DFT results

1. URuSb in P-62m, 121Sb Mössbauer spectrum: r²SCAN isomer shift (IS) at the Sb site relative to InSb 1.67 mm/s, quadrupolar coupling constant at the Sb nucleus -3.59 mm/s, V$_{zz}$ at the Sb nucleus 8.19 ×10²¹ V/m², η of the EFG at Sb 0.57
2. MoMn$_{5}$ in F$\bar{4}$3m: r²SCAN NN Mn–Mn separation 2.36 angstrom, closest Mo–Mn contact distance 2.81 angstrom
3. TiOBr in Pmmn: r2SCAN+U+rVV10 V$_{zz}$ at the Ti nucleus -1.56 ×10²¹ V/m², η of the EFG at Ti 0.46, magnitude of the Ti quadrupole coupling constant 9.31 MHz, highest nuclear quadrupole resonance frequency of titanium 1.95 MHz, V$_{zz}$ at the O nucleus -1.91 ×10²¹ V/m², η of the EFG at O 0.45
4. Sr2RhPt3In4 in P-4m2: r²SCAN closest Pt–In contact distance 2.66 angstrom, closest Rh–In contact distance 2.66 angstrom, closest Sr–In contact distance 3.46 angstrom